r²SCAN run on Hf4CN3 (R-3m) finished: shear modulus = 180 GPa, tensile modulus = 443 GPa
r2SCAN+rVV10 with independent particles and HSE06's gap, where absorption reaches 1 per μm run on BeAl2SiN4 (I-42m) (remark: 1.37 eV above the gap) finished: photon energy at α = 1 × 10⁴ cm⁻¹ = 6.06 eV
r2SCAN+U run on RbCrV2O7 (P2/c) finished: shear modulus = 44 GPa, tensile modulus = 109 GPa
r²SCAN run on YTa2N4 (Pnma), (201) surface finished: surface energy = 1.79 J m-2